| compound | system | theory | remark | result |
|---|---|---|---|---|
| bare (100)-oriented TiN surface | one impact of a neutral 35 eV Ar atom, launched straight down at a 0 K slab, toward a spot 0.1 Å from the middle of the widest space between top atoms, on a line 1.40 Å from one top N and 1.58 Å from a second, depths counted down from the highest host atom, negative values lying above it | r²SCAN molecular dynamics | one trajectory, not a mean | total kinetic energy of the slab atoms after 1 fs 0.00 eV; total kinetic energy of the slab atoms after 6 fs 0.00 eV; total kinetic energy of the slab atoms after 11 fs 0.00 eV; total kinetic energy of the slab atoms after 16.1 fs 0.03 eV; total kinetic energy of the slab atoms after 21.4 fs 0.69 eV; total kinetic energy of the slab atoms after 26.5 fs 3.81 eV |
| fluorinated monoclinic HfO2(-111) surface with 18.3 F atoms per nm² | one impact of a neutral 25 eV Br atom, incidence: normal, impact parameters: 1.14 Å (F, 1.0 Å above origin) and 1.30 Å (Hf, 0.5 Å below origin), slab temperature: 0 K, depth origin: topmost host atom, positive downward | r²SCAN molecular dynamics | one trajectory, not a mean | total kinetic energy of the slab atoms after 323.3 fs 7.86 eV; total kinetic energy of the slab atoms after 365.3 fs 8.29 eV |